Simulation summary

1. CuNi$_{2}$AsO$_{6}$ (R3, no. 146): r²SCAN+U and HSE06 (remark: signs depend on the cell's orientation) piezo constant e11 -0.60 C/m2, piezo constant e14 0.34 C/m2, piezo constant e15 -1.06 C/m2, piezo constant e22 -0.31 C/m2, piezo constant e31 -0.29 C/m2, piezo constant e33 -1.38 C/m2
2. La$_{4}$O$_{4}$SeS$_{2}$ (Amm2, no. 38): r²SCAN (remark: signs depend on the cell's orientation) piezo constant e15 0.66 C/m2, piezo constant e24 -0.06 C/m2, piezo constant e31 0.10 C/m2, piezo constant e32 -0.03 C/m2, piezo constant e33 -0.01 C/m2
3. PdSi$_{3}$P$_{4}$ (I$\bar{4}$2m, no. 121): r²SCAN (remark: signs depend on the cell's orientation) piezo constant e14 0.69 C/m2, piezo constant e36 0.80 C/m2
4. Y$_{2}$Cu$_{2}$O$_{5}$ (yttrium copper oxide) (Pna2$_{1}$, no. 33): r²SCAN and HSE06 (remark: signs depend on the cell's orientation) piezo constant e15 0.00 C/m2, piezo constant e24 -0.01 C/m2, piezo constant e31 0.15 C/m2, piezo constant e32 0.08 C/m2, piezo constant e33 0.08 C/m2
5. La3CuSnSe7 (P63): r²SCAN+rVV10 and r²SCAN (remark: signs depend on the cell's orientation) piezo constant e14 -0.02 C/m2, piezo constant e15 -0.16 C/m2, piezo constant e31 -0.46 C/m2, piezo constant e33 1.02 C/m2
6. Zr$_{2}$Pd$_{2}$GaSb (zirconium palladium gallium antimonide) (I$\bar{4}$2d, no. 122): r²SCAN (remark: signs depend on the cell's orientation) piezo constant e14 -0.31 C/m2, piezo constant e36 -0.26 C/m2
7. KYGeS4 (P21): r²SCAN+rVV10 and r²SCAN (remark: signs depend on the cell's orientation) piezo constant e14 -0.01 C/m2, piezo constant e16 -0.07 C/m2, piezo constant e21 0.12 C/m2, piezo constant e22 0.27 C/m2, piezo constant e23 -0.12 C/m2, piezo constant e25 0.00 C/m2
8. MnFeTi$_{2}$O$_{6}$ (manganese iron titanium oxide) (P1, no. 1): PBEsol+U (remark: signs depend on the cell's orientation) piezo constant e11 -0.20 C/m2, piezo constant e12 -0.09 C/m2, piezo constant e13 -0.07 C/m2, piezo constant e14 0.14 C/m2, piezo constant e15 -0.07 C/m2, piezo constant e16 0.09 C/m2
9. CsMoO$_{3}$(IO$_{3}$) (Pna2$_{1}$, no. 33): r²SCAN (remark: signs depend on the cell's orientation) piezo constant e15 0.45 C/m2, piezo constant e24 0.64 C/m2, piezo constant e31 0.13 C/m2, piezo constant e32 0.17 C/m2, piezo constant e33 2.49 C/m2
10. ZrV2Se4 (Cm): r²SCAN and PBEsol+U (remark: signs depend on the cell's orientation) piezo constant e11 0.03 C/m2, piezo constant e12 -0.16 C/m2, piezo constant e13 0.01 C/m2, piezo constant e15 -0.17 C/m2, piezo constant e24 -0.02 C/m2, piezo constant e26 0.09 C/m2
11. Ba$_{2}$MoO$_{3}$F$_{4}$ (Cc, no. 9): r²SCAN (remark: signs depend on the cell's orientation) piezo constant e11 -0.11 C/m2, piezo constant e12 0.22 C/m2, piezo constant e13 -0.72 C/m2, piezo constant e15 0.56 C/m2, piezo constant e24 0.07 C/m2, piezo constant e26 -0.11 C/m2
12. HgZn2Te3 (Cc): r²SCAN+rVV10 and r²SCAN (remark: signs depend on the cell's orientation) piezo constant e31 -0.02 C/m2, piezo constant e32 0.02 C/m2, piezo constant e33 0.03 C/m2, piezo constant e35 0.00 C/m2
13. MgHg2S3 (Imm2): r²SCAN+rVV10 and r²SCAN (remark: signs depend on the cell's orientation) piezo constant e15 -0.59 C/m2, piezo constant e24 0.55 C/m2, piezo constant e31 -0.58 C/m2, piezo constant e32 0.52 C/m2, piezo constant e33 0.06 C/m2
14. La$_{2}$Ag$_{2}$O$_{2}$TeSe (P4mm, no. 99): r²SCAN (remark: signs depend on the cell's orientation) piezo constant e15 0.08 C/m2, piezo constant e31 0.00 C/m2, piezo constant e33 0.09 C/m2
15. Mg$_{2}$CoF$_{6}$ (magnesium cobalt fluoride) (R3, no. 146): r²SCAN+U and HSE06 (remark: signs depend on the cell's orientation) piezo constant e11 0.06 C/m2, piezo constant e14 0.14 C/m2, piezo constant e15 -0.09 C/m2, piezo constant e22 -0.03 C/m2, piezo constant e31 0.03 C/m2, piezo constant e33 0.02 C/m2
16. hilgardite-1A (Ca$_{2}$B$_{5}$O$_{9}$Cl·H$_{2}$O) (P1, no. 1): r²SCAN (remark: signs depend on the cell's orientation) piezo constant e31 0.09 C/m2, piezo constant e32 0.01 C/m2, piezo constant e33 -0.82 C/m2, piezo constant e34 -0.15 C/m2, piezo constant e35 0.04 C/m2, piezo constant e36 0.10 C/m2
17. Zn3CrN4 (Pmn21): r²SCAN (remark: signs depend on the cell's orientation) piezo constant e15 0.16 C/m2, piezo constant e24 0.43 C/m2, piezo constant e31 0.47 C/m2, piezo constant e32 0.31 C/m2, piezo constant e33 -0.69 C/m2
18. MnTiVSe$_{2}$S$_{2}$ (Cm, no. 8): r²SCAN and PBEsol+U (remark: signs depend on the cell's orientation) piezo constant e31 -0.03 C/m2, piezo constant e32 0.11 C/m2, piezo constant e33 -0.31 C/m2, piezo constant e35 -0.15 C/m2
19. K2SmP2S7 (C2, #5): r²SCAN+rVV10 and r²SCAN (remark: signs depend on the cell's orientation) piezo constant e14 0.00 C/m2, piezo constant e16 -0.09 C/m2, piezo constant e21 -0.02 C/m2, piezo constant e22 -0.16 C/m2, piezo constant e23 0.07 C/m2, piezo constant e25 -0.01 C/m2
20. cubic NaClO$_{3}$: r²SCAN (remark: signs depend on the cell's orientation) piezo constant e14 -0.01 C/m2
21. AuIn5Te8 (C2): r²SCAN+rVV10 and r²SCAN (remark: signs depend on the cell's orientation) piezo constant e14 -0.04 C/m2, piezo constant e16 -0.15 C/m2, piezo constant e21 -0.18 C/m2, piezo constant e22 0.03 C/m2, piezo constant e23 0.18 C/m2, piezo constant e25 -0.02 C/m2
22. MgV2O2F6 (P1): r²SCAN+U and HSE06 (remark: signs depend on the cell's orientation) piezo constant e21 0.15 C/m2, piezo constant e22 0.12 C/m2, piezo constant e23 0.00 C/m2, piezo constant e24 0.00 C/m2, piezo constant e25 -0.20 C/m2, piezo constant e26 -0.62 C/m2
23. SrIn(BF$_{4}$)F$_{2}$ (P1, no. 1): r²SCAN+rVV10 and r²SCAN (remark: signs depend on the cell's orientation) piezo constant e11 0.44 C/m2, piezo constant e12 0.21 C/m2, piezo constant e13 0.03 C/m2, piezo constant e14 0.01 C/m2, piezo constant e15 0.06 C/m2, piezo constant e16 0.15 C/m2
24. Ca$_{11}$Al$_{14}$O$_{32}$ (calcium aluminum oxide) (C2, no. 5): r²SCAN (remark: signs depend on the cell's orientation) piezo constant e14 -0.01 C/m2, piezo constant e16 0.17 C/m2, piezo constant e21 0.14 C/m2, piezo constant e22 0.10 C/m2, piezo constant e23 -0.20 C/m2, piezo constant e25 0.00 C/m2